First-principles data

Within DFT (PBEsol), trigonal AgCu<sub>2</sub> (P-3m1, #164) is found to have a N(E) within ~0.2 eV of E<sub>F</sub> of 0.288 states/eV per atom and an average Fermi velocity of 11.24 10⁵ m/s. Within vdW-DF-C09, a sheet of WMoO6 (Pm) (1 layer) (remark: doubtful) is found to have an ionization potential (IP) of 7.97 eV. A (11-20) slab of L11 NiCu (R-3m, #166) (film thickness 7.4 Å) was studied in DFT (PBE) (remark: doubtful: it includes the strain energy of another functional's geometry), where its surface formation energy equals 2.03 J/m^2. A (010) slab of orthorhombic TiTaAl<sub>4</sub> (Amm2, #38) (film thickness 3.9 Å) was studied in DFT (PBE), where its N(E) within ~0.2 eV of E<sub>F</sub> equals 0.711 states/eV per atom. The neutral La self-interstitial in orthorhombic La<sub>2</sub>Cl<sub>3</sub>I<sub>3</sub> (Amm2, #38) (24-atom cell, μ<sub>i</sub> = μ<sub>i</sub>(pure element)) was studied in DFT-LDA, where its defect formation energy equals 0.58 eV. A neutral N interstitial in ZnAl3C3 (R3m) (28-atom cell) was studied in DFT (PBEsol), where its max. displacement of host atoms equals 0.460 angstrom. A neutral Sn interstitial in TaSnSe4 (P-3m1) (24-atom cell) was studied in PBE+D3(BJ), where its N(E) within ~0.4 eV of E<sub>F</sub> equals 0.330 states/eV per atom. Within DFT (PBE), monoclinic NaLiAl<sub>2</sub>O<sub>4</sub> (C2/m, #12) is found to have an average electron effective mass of 0.44 m_e. Within DFT (PBE), a (100) slab of tetragonal RhAuPb<sub>4</sub> (I422, #97) (film thickness 7.0 Å) is found to have a WF of 3.39 eV. rhombohedral In<sub>3</sub>GaAlAs<sub>5</sub> (R3m, #160) was studied in DFT (PBEsol), where its lowest zone-centre optic mode frequency (negative when imaginary) equals 33.27 cm^-1. Within PET-MAD-S 1.6 (machine-learned potential), monoclinic W<sub>3</sub>Ge<sub>2</sub>Si<sub>4</sub> (C2/m, #12) is found to have a bulk elastic modulus of 190 GPa. A (11-20) slab of hexagonal TiO (titanium(II) oxide) (P-6m2, #187) (film thickness 4.2 Å) was studied in DFT (PBEsol), where its N(E) within ~0.2 eV of E<sub>F</sub> equals 1.163 states/eV per atom. Within MACE-MPA-0 (machine-learned potential), a neutral Si-on-Ge antisite in rhombohedral SiGe (R-3m, #166) (supercell size: 64 atoms, chemical potential limit: Si-rich) is found to have a defect formation energy of 0.02 eV. A (001) slab of tetragonal gamma-lithium aluminium oxide (film thickness 6.3 Å) was studied in revTPSS (remark: doubtful: it includes the strain energy of another functional's geometry), where its surface formation energy equals 1.63 J/m^2. Within DFT (PBEsol), Sc3InAlN5 (I4mm) is found to have a volume of 11.0 Å³ per atom. A (001) slab of rock salt lutetium(III) nitride (film thickness 11.7 Å) was studied in TPSS, where its ionization potential (IP) equals 3.20 eV.